CuC<sub>2</sub>N<sub>2</sub>Se<sub>2</sub>, sheet, on the lattice of CuC2N2S2
functional: LDA
⟨d<sub>NN</sub>⟩: 1.434 Å
thickness d from the bottommost to the topmost atom: 3.652 Å
average distance from the Se site to its first coordination shell: 1.765 Å

HfMoN<sub>2</sub> (P-3m1), -3% biaxial strain in the (10-10) plane, other dimensions held
functional: PBE
⟨d<sub>NN</sub>⟩: 2.183 Å
minimum distance from N to its nearest neighbors: 2.173 Å
d<sub>max</sub> from N to its first coordination shell: 2.215 Å

ordered Hf<sub>0.25</sub>Ti<sub>0.75</sub>O<sub>2</sub> (Cm), +2.4% shear strain between [001] and [010]
functional: PBEsol
⟨d<sub>NN</sub>⟩: 1.867 Å
minimum distance from Ti to its nearest neighbors: 1.761 Å
d<sub>max</sub> from Ti to its first coordination shell: 2.178 Å

cobalt dichloride (CoCl<sub>2</sub>), sheet, +2% uniaxial strain in its plane, at right angles to a shortest lattice vector, other dimensions held
functional: PBE
⟨d<sub>NN</sub>⟩: 2.442 Å
thickness d from the bottommost to the topmost atom: 2.624 Å
minimum distance from Cl to its nearest neighbors: 2.442 Å
d<sub>max</sub> from Cl to its first coordination shell: 2.467 Å